Computed values

We ran r²SCAN on rhombohedral Os$_3$Pa$_2$Si [R-3m] and found that its Pa 6d PDOS per atom integrated over occupied states is 3.0, its protactinium 6d band centre (filled states only, Fermi level at zero) is -3.12 eV, its Pa 5f PDOS per atom integrated over occupied states is 1.7, its protactinium 5f band centre (filled states only, Fermi level at zero) is -1.40 eV, its Os 5d PDOS per atom integrated over occupied states is 6.9 and its osmium 5d band centre (filled states only, Fermi level at zero) is -2.69 eV.
We ran r2SCAN+U+rVV10 on Na5CrCl8 [Cmmm] and found that its Cr 3d PDOS per atom integrated over occupied states is 4.4, its occupied Cr 3d band center relative to the valence band maximum is -1.75 eV, its Cl 3p PDOS per atom integrated over occupied states is 5.6 and its occupied Cl 3p band center relative to the valence band maximum is -1.26 eV.
We ran r2SCAN+rVV10 on monoclinic Np$_2$BiK$_3$Se$_6$ [C2/m] and found that its K 3p PDOS per atom integrated over occupied states is 6.0, its occupied K 3p band center relative to the valence band maximum is -14.31 eV, its Bi 6s PDOS per atom integrated over occupied states is 2.0, its occupied Bi 6s band center relative to the valence band maximum is -10.92 eV, its Bi 6p PDOS per atom integrated over occupied states is 2.2 and its Np 6d PDOS per atom integrated over occupied states is 1.9.
We ran r²SCAN on monoclinic IrAg$_2$LaO$_6$ [P2$_1$/c] and found that its Ag 4d PDOS per atom integrated over occupied states is 9.7, its silver 4d band centre (filled states only, Fermi level at zero) is -2.58 eV, its La 5d PDOS per atom integrated over occupied states is 1.2, its lanthanum 5d band centre (filled states only, Fermi level at zero) is -3.66 eV, its La 4f PDOS per atom integrated over occupied states is 0.2 and its lanthanum 4f band centre (filled states only, Fermi level at zero) is -2.50 eV.
We ran r2SCAN+rVV10 on C16H11F3O [P-1] and found that its F 2p PDOS per atom integrated over occupied states is 5.2 and its occupied F 2p band center relative to the valence band maximum is -6.43 eV.
When orthorhombic Rh$_5$NbHf$_6$ [Immm] is calculated with r²SCAN, the Hf 5d PDOS per atom integrated over occupied states is 2.9, the hafnium 5d band centre (filled states only, Fermi level at zero) is -2.89 eV, the Nb 4d PDOS per atom integrated over occupied states is 4.7, the niobium 4d band centre (filled states only, Fermi level at zero) is -1.51 eV, the Rh 4d PDOS per atom integrated over occupied states is 8.3 and the rhodium 4d band centre (filled states only, Fermi level at zero) is -3.40 eV.
When BaSrPd10 [Pmmm] is calculated with r²SCAN, the Ba 5p PDOS per atom integrated over occupied states is 6.0, the barium 5p band centre (filled states only, Fermi level at zero) is -12.71 eV, the Pd 4d PDOS per atom integrated over occupied states is 9.4 and the palladium 4d band centre (filled states only, Fermi level at zero) is -2.40 eV.
We ran r²SCAN on monoclinic Ti$_4$Hf$_2$N$_3$S$_3$ [C2/c] and found that its Hf 5d PDOS per atom integrated over occupied states is 2.6, its hafnium 5d band centre (filled states only, Fermi level at zero) is -4.38 eV, its Ti 3d PDOS per atom integrated over occupied states is 2.7, its titanium 3d band centre (filled states only, Fermi level at zero) is -2.92 eV, its N 2p PDOS per atom integrated over occupied states is 4.1 and its nitrogen 2p band centre (filled states only, Fermi level at zero) is -5.81 eV.
We ran r2SCAN+U on NaMnF3 [Pnma] and found that its Mn 3d PDOS per atom integrated over occupied states is 5.1, its occupied Mn 3d band center relative to the valence band maximum is -1.62 eV, its F 2p PDOS per atom integrated over occupied states is 5.8 and its occupied F 2p band center relative to the valence band maximum is -4.19 eV.
We ran r²SCAN on LaCu4Ag8 [I4/mmm] and found that its La 5d PDOS per atom integrated over occupied states is 2.3, its lanthanum 5d band centre (filled states only, Fermi level at zero) is -2.75 eV, its La 4f PDOS per atom integrated over occupied states is 0.2, its lanthanum 4f band centre (filled states only, Fermi level at zero) is -2.50 eV, its Cu 3d PDOS per atom integrated over occupied states is 9.8 and its copper 3d band centre (filled states only, Fermi level at zero) is -2.66 eV.
When orthorhombic Fe$_4$WGe [Imma] is calculated with r²SCAN, the W 5d PDOS per atom integrated over occupied states is 5.2, the tungsten 5d band centre (filled states only, Fermi level at zero) is -3.11 eV, the Fe 3d PDOS per atom integrated over occupied states is 6.8, the iron 3d band centre (filled states only, Fermi level at zero) is -2.78 eV, the Ge 4s PDOS per atom integrated over occupied states is 1.4 and the germanium 4s band centre (filled states only, Fermi level at zero) is -9.95 eV.
We ran r²SCAN on hexagonal SnAuAg$_6$ [P-6m2] and found that its Ag 4d PDOS per atom integrated over occupied states is 9.9, its silver 4d band centre (filled states only, Fermi level at zero) is -4.93 eV, its Au 5d PDOS per atom integrated over occupied states is 9.8, its gold 5d band centre (filled states only, Fermi level at zero) is -4.23 eV, its Sn 5s PDOS per atom integrated over occupied states is 1.6 and its tin 5s band centre (filled states only, Fermi level at zero) is -7.61 eV.
We ran r²SCAN on rhombohedral Sc$_2$(SeO$_3$)$_3$·3H$_2$O [R3c] and found that its O 2p PDOS per atom integrated over occupied states is 4.9 and its occupied O 2p band center relative to the valence band maximum is -2.64 eV.
We ran r²SCAN on orthorhombic GaScCaS$_4$ [Imma] and found that its Sc 3d PDOS per atom integrated over occupied states is 1.6, its Ga 4s PDOS per atom integrated over occupied states is 0.9, its occupied Ga 4s band center relative to the valence band maximum is -7.73 eV, its Ga 4p PDOS per atom integrated over occupied states is 1.6, its S 3p PDOS per atom integrated over occupied states is 4.9 and its occupied S 3p band center relative to the valence band maximum is -2.11 eV.
When cubic IrMnCrGe [F-43m] is calculated with r²SCAN, the Cr 3d PDOS per atom integrated over occupied states is 5.2, the chromium 3d band centre (filled states only, Fermi level at zero) is -2.92 eV, the Mn 3d PDOS per atom integrated over occupied states is 5.6, the manganese 3d band centre (filled states only, Fermi level at zero) is -3.63 eV, the Ir 5d PDOS per atom integrated over occupied states is 8.1 and the iridium 5d band centre (filled states only, Fermi level at zero) is -4.07 eV.
We ran r²SCAN on orthorhombic IrCoMg$_2$As$_2$ [Ibam] and found that its As 4p PDOS per atom integrated over occupied states is 4.2 and its arsenic 4p band centre (filled states only, Fermi level at zero) is -4.49 eV.
When tetragonal Al$_2$Ir$_3$Zr [P4/mmm] is calculated with r²SCAN, the Zr 4d PDOS per atom integrated over occupied states is 3.0, the zirconium 4d band centre (filled states only, Fermi level at zero) is -2.79 eV, the Ir 5d PDOS per atom integrated over occupied states is 8.1, the iridium 5d band centre (filled states only, Fermi level at zero) is -3.17 eV, the Al 3p PDOS per atom integrated over occupied states is 2.2 and the aluminum 3p band centre (filled states only, Fermi level at zero) is -4.72 eV.
When hexagonal Ir$_6$CrMo [P-6m2] is calculated with r²SCAN, the Mo 4d PDOS per atom integrated over occupied states is 5.2, the molybdenum 4d band centre (filled states only, Fermi level at zero) is -3.74 eV, the Cr 3d PDOS per atom integrated over occupied states is 5.0, the chromium 3d band centre (filled states only, Fermi level at zero) is -2.50 eV, the Ir 5d PDOS per atom integrated over occupied states is 7.8 and the iridium 5d band centre (filled states only, Fermi level at zero) is -3.96 eV.
We ran r2SCAN+rVV10 on CuH10C10P2O2I [C2] and found that its Cu 3d PDOS per atom integrated over occupied states is 9.7, its occupied Cu 3d band center relative to the valence band maximum is -1.99 eV, its H 1s PDOS per atom integrated over occupied states is 0.6, its occupied H 1s band center relative to the valence band maximum is -6.58 eV, its C 2p PDOS per atom integrated over occupied states is 2.9 and its occupied C 2p band center relative to the valence band maximum is -5.36 eV.
We ran r²SCAN on tetragonal PtZr$_4$ [I4/m] and found that its Zr 4d PDOS per atom integrated over occupied states is 3.1, its zirconium 4d band centre (filled states only, Fermi level at zero) is -1.61 eV, its Pt 5d PDOS per atom integrated over occupied states is 8.9 and its platinum 5d band centre (filled states only, Fermi level at zero) is -4.12 eV.
We ran r²SCAN on Zr2MoRu5B2 [P4/mbm] and found that its Zr 4d PDOS per atom integrated over occupied states is 2.8, its zirconium 4d band centre (filled states only, Fermi level at zero) is -2.96 eV, its Mo 4d PDOS per atom integrated over occupied states is 5.0, its molybdenum 4d band centre (filled states only, Fermi level at zero) is -3.44 eV, its Ru 4d PDOS per atom integrated over occupied states is 7.2 and its ruthenium 4d band centre (filled states only, Fermi level at zero) is -3.11 eV.
When tetragonal Pd$_8$Mn$_2$As [P4/mmm] is calculated with r²SCAN, the As 4p PDOS per atom integrated over occupied states is 3.4 and the arsenic 4p band centre (filled states only, Fermi level at zero) is -5.01 eV.
When tetragonal CrFeCuO$_4$ [P4$_1$22] is calculated with r2SCAN+U, the O 2p PDOS per atom integrated over occupied states is 5.1 and the occupied O 2p band center relative to the valence band maximum is -3.71 eV.
When tetragonal Pd$_2$Ti$_3$Zr [P4mm] is calculated with r²SCAN, the Zr 4d PDOS per atom integrated over occupied states is 3.2, the zirconium 4d band centre (filled states only, Fermi level at zero) is -1.55 eV, the Ti 3d PDOS per atom integrated over occupied states is 2.8, the titanium 3d band centre (filled states only, Fermi level at zero) is -1.50 eV, the Pd 4d PDOS per atom integrated over occupied states is 9.2 and the palladium 4d band centre (filled states only, Fermi level at zero) is -3.90 eV.
When triclinic RbAg$_2$C$_2$O$_6$ [P-1] is calculated with r²SCAN, the Rb 4p PDOS per atom integrated over occupied states is 6.0, the rubidium 4p band centre (filled states only, Fermi level at zero) is -10.02 eV, the Ag 4d PDOS per atom integrated over occupied states is 9.7, the silver 4d band centre (filled states only, Fermi level at zero) is -2.52 eV, the C 2p PDOS per atom integrated over occupied states is 1.4 and the carbon 2p band centre (filled states only, Fermi level at zero) is -6.88 eV.
When tetragonal Au$_6$PdCr [P4/mmm] is calculated with r²SCAN, the Cr 3d PDOS per atom integrated over occupied states is 4.9, the chromium 3d band centre (filled states only, Fermi level at zero) is -1.57 eV, the Pd 4d PDOS per atom integrated over occupied states is 9.5, the palladium 4d band centre (filled states only, Fermi level at zero) is -2.07 eV, the Au 5d PDOS per atom integrated over occupied states is 9.7 and the gold 5d band centre (filled states only, Fermi level at zero) is -4.35 eV.
When MnC6H2O4N2·2H2O [P-1] is calculated with r2SCAN+rVV10, the Mn 3d PDOS per atom integrated over occupied states is 5.2, the occupied Mn 3d band center relative to the valence band maximum is -1.81 eV, the C 2p PDOS per atom integrated over occupied states is 2.1, the occupied C 2p band center relative to the valence band maximum is -6.96 eV, the O 2p PDOS per atom integrated over occupied states is 4.8 and the occupied O 2p band center relative to the valence band maximum is -5.01 eV.
When tetragonal Au$_5$RuLa$_8$ [I-4] is calculated with r²SCAN, the Au 5d PDOS per atom integrated over occupied states is 9.5 and the gold 5d band centre (filled states only, Fermi level at zero) is -5.10 eV.
When ScCu2Ga3 [Immm] is calculated with r²SCAN, the Sc 3d PDOS per atom integrated over occupied states is 1.9, the scandium 3d band centre (filled states only, Fermi level at zero) is -2.17 eV, the Cu 3d PDOS per atom integrated over occupied states is 9.7, the copper 3d band centre (filled states only, Fermi level at zero) is -3.68 eV, the Ga 4s PDOS per atom integrated over occupied states is 1.2 and the gallium 4s band centre (filled states only, Fermi level at zero) is -6.65 eV.
When tetragonal ZnPd$_4$Ba$_2$Sb$_3$ [P-4m2] is calculated with r²SCAN, the Ba 5p PDOS per atom integrated over occupied states is 6.0, the barium 5p band centre (filled states only, Fermi level at zero) is -13.42 eV, the Pd 4d PDOS per atom integrated over occupied states is 9.4, the palladium 4d band centre (filled states only, Fermi level at zero) is -3.10 eV, the Zn 3d PDOS per atom integrated over occupied states is 10 and the zinc 3d band centre (filled states only, Fermi level at zero) is -7.44 eV.
When rhombohedral Rh$_8$NiLa$_3$ [R-3m] is calculated with r²SCAN, the Rh 4d PDOS per atom integrated over occupied states is 8.2 and the rhodium 4d band centre (filled states only, Fermi level at zero) is -2.41 eV.
We ran r²SCAN on monoclinic AlGaTi$_4$ [C2/m] and found that its Al 3p PDOS per atom integrated over occupied states is 2.5 and its aluminum 3p band centre (filled states only, Fermi level at zero) is -2.54 eV.